First-principles data

| crystal | symmetry | method | result |
|---|---|---|---|
| Sr2CaPd3Pt6 | R-3m | r2SCAN | calculated band gap with SOC 0.00 eV |
| Y5SiS4 | I4/m | r2SCAN | interband contribution to ε2 at 0.5 eV 22; interband contribution to ε2 at 0.75 eV 7.2; interband contribution to ε2 at 1 eV 3.3; interband contribution to ε2 at 1.25 eV 1.8; interband contribution to ε2 at 1.5 eV 1.2; interband contribution to ε2 at 2 eV 3.3 |